DFT results

Ag2LiPS4 (space group I-4)
functional: DFT-HSE06
computed band gap: 2.87 eV

BiMoF6 (space group R-3)
functional: r2SCAN+U
elastic constant (C15): -3.9 GPa

WCs2S4 (space group Pnma)
functional: r2SCAN+rVV10
energy above hull: 0.0 meV/atom
cohesive energy: 4.40 eV/atom
density: 4.16 g/cm³
formation energy with spin-orbit coupling: -1.212 eV/atom

IrMnGe (space group P-62m)
functional: DFT-r2SCAN
largest spin moment within a sphere: 3.86 μB

Bi2Sc4AsTe (space group P2/m)
functional: r2SCAN+rVV10
unscreened plasma energy of free electrons: 3.33 eV
least unscreened plasma energy over polarisations: 3.23 eV
lowest plasmon: 16.17 eV
sunlight absorbed by an opaque piece: 58 %
daylight through a 10 nm film: 33 %
width of hyperbolic range: 0.00 eV

AgRh4Ca2Sb3 (space group P-4m2)
functional: DFT-r2SCAN
nearest neighbours (Rh–Sb): 2.52 Å
nearest neighbours (Rh–Ag): 2.66 Å
nearest neighbours (Ca–Rh): 3.24 Å

PtZn2Al6 (space group Immm)
functional: DFT-r2SCAN
states at the Fermi level per eV per atom of its element (Pt 5d): 0.075
states at the Fermi level per eV per atom of its element (Zn 3d): 0.010
states at the Fermi level per eV per atom of its element (Al 3p): 0.27

HfGaNaBr6 (space group P-31c)
functional: r2SCAN+rVV10 shifted to the HSE06 gap
refractive index at long wavelengths: 2.04
electronic permittivity: 4.17
refractive index at 589 nm: 2.15
birefringence at long wavelengths: 0.007
birefringence at 589 nm: 0.014
Abbe number: 12

PuSrTlBr6 (space group P-31c)
functional: r2SCAN+rVV10
energy of formation: -1.83 eV per atom

WC-type MoN (space group P-6m2)
functional: DFT-r2SCAN
elastic constant (C11): 639 GPa
elastic constant (C12): 186 GPa
elastic constant (C13): 238 GPa
elastic constant (C33): 758 GPa
elastic constant (C44): 127 GPa

W2Ta4Ti5 (space group P-1)
functional: DFT-r2SCAN
field gradient Vzz (W): -7.68 ×10²¹ V/m²
field gradient's asymmetry (W): 0.64

Sb8Se3S9 (space group P-1)
functional: r2SCAN+rVV10 shifted to the HSE06 gap
refractive index at long wavelengths: 3.50
electronic permittivity: 12.2
refractive index at 589 nm: 4.37
birefringence at long wavelengths: 0.538
birefringence at 589 nm: 1.162
onset of direct absorption at 1 per μm: 1.83 eV

Mo2P4O15 (space group P21)
functional: r2SCAN+U
electron mass (along b): 26 m_e

RuNbO4 (space group I41md)
functional: DFT-r2SCAN
site moments (Ru): 0.59 μB

Ni2NbHfSi4 (space group P4mm)
functional: DFT-r2SCAN
interband ε2 (3 eV): 17
interband ε2 (5 eV): 12

UIn2PbCl8 (space group P2/m)
functional: r2SCAN+rVV10
mean electron mass: 17.00 electron masses

Am2CoBaS5 (space group I4/mcm)
functional: DFT-HSE06
computed band gap: 1.15 eV

NpBa2Cl8 (space group C2/m)
functional: r2SCAN+rVV10
net moment: 0.27 μB per atom

Cr3InSe3 (space group P63/m)
functional: DFT-r2SCAN
electron mass (in the ab plane): 1.9 m_e
electron mass (along c): 0.38 m_e

Mn3LaSi2 (space group C2/m)
functional: DFT-r2SCAN
elastic constant (C46): 8.9 GPa

Nb8C3N2 (space group C2/m)
functional: DFT-r2SCAN
field gradient Vzz (N): -0.42 ×10²¹ V/m²
field gradient's asymmetry (N): 0.78
quadrupole coupling size (N): 0.210 MHz
highest NQR line (N): 0.198 MHz

Pb7Br2F12 (space group P-6)
functional: r2SCAN shifted to the HSE06 gap
refractive index at 589 nm (across c): 2.01
refractive index at 589 nm (along c): 2.05

CdKCl3 (space group Pnma)
functional: r2SCAN+rVV10
gap slope with pressure: 38.9 meV/GPa
computed gap slope with log volume: -1.05 eV
computed least direct gap slope with log volume: -1.45 eV
hydrostatic bulk modulus: 26.9 GPa

Zn6BaGe2 (space group P4/mmm)
functional: DFT-r2SCAN
unscreened plasma energy of free electrons: 4.96 eV
lowest plasmon: 12.37 eV
sunlight absorbed by an opaque piece: 38 %
daylight through a 10 nm film: 14 %
width of hyperbolic range: 0.00 eV
mean interband ε2 from 800 to 2500 nm: 34